When the etch step (*O)3SiF + Cl2(g) → (*O)2SiClF + *OCl (Cl2 breaking the Si-O back bond) on hydroxylated α-cristobalite SiO2(101) (4.9 OH/nm², single silanols) (lateral cell size: 1.63 nm²) is calculated with HSE06-D3(BJ)//r²SCAN+rVV10 with a ωB97M-V cluster correction (remark: not checked against measurements), the adsorption energy before reaction (negative if bound) is -0.35 eV and the reaction energy (from the separated reactants to the product) is 1.93 eV.